Calculated properties

Within GGA-PBEsol, H substituting for O in Si2N2O (Cmc21) (1 in 12) is found to have a net magnetic moment of the simulation cell (spin only) of 1 μ_B and a largest atomic spin magnetic moment of 0.106 μ_B.
BaSi$_2$ (P6/mmm, hexagonal) was studied in GGA-PBEsol, where its electronic density of states near the Fermi level (within about 0.2 eV) equals 0.580 states/eV per atom and its mean carrier speed at the Fermi energy equals 5.491 10⁵ m/s.
A (101)-oriented slab of Cu$_2$V (approximately 10 Å thick, {331} in cubic notation, with nickel replacing the outermost copper) was studied in GGA-PBEsol, where its vacuum work function equals 4.59 eV.
Within GGA-PBEsol, a neutral Cu antisite on the Fe site ($\mathrm{Cu_{Fe}}$) in quadruple perovskite Cu$_3$Fe$_4$LaO$_{12}$ (vs. pure elements, 40 atoms/cell) is found to have a formation enthalpy of 1.94 eV.
Within GGA-PBEsol, a (110)-oriented slab of Hf$_4$C$_3$N (t$_{film}$ ≈ 11 Å, surface ∥ parent {100}_cubic) is found to have a vacuum work function of 3.51 eV.
Mo$_3$Ti$_3$Ge$_2$Si(10-10) (P-62m, hexagonal) (film thickness 18.1 Å) was studied in LDA (remark: doubtful: it includes the strain energy of another functional's geometry), where its surface energy equals 2.38 J m-2.
Within HISS, MnCaOS(1 0 0) (Cmc2$_1$, orthorhombic) (film thickness 3.7 Å) (remark: not the ground state) is found to have a total magnetic moment per atom of 1.25 μB/atom.
scheelite-type VYO$_4$(1 0 1) (film thickness 9.1 Å) was studied in GGA-PBEsol, where its surface energy equals 0.99 J m-2.